crystal  system  functional  remark  ¹⁷O quadrupolar coupling constant C_Q [MHz]
amorphous Ga2O3  O atom (bonded to 3 Ga; 2.20 Å from the defect) at an O vacancy holding two H (charge 0; as two H on metals; the missing O was bonded to 3 Ga; nearest metals Ga at 1.6 Å, Ga at 2.0 Å, Ga at 2.1 Å, Ga at 3.0 Å and Ga at 3.6 Å)  HSE06 on r2SCAN geometries  such values missed their lab check; a learned potential made the glass  6.26